Calculated properties

rock-salt PbSe by PET-MAD-S 1.6 (machine-learned potential) (remark: doubtful: it includes the strain energy of another functional's geometry) -> energy relative to the Pm-3m phase -263.0 meV per atom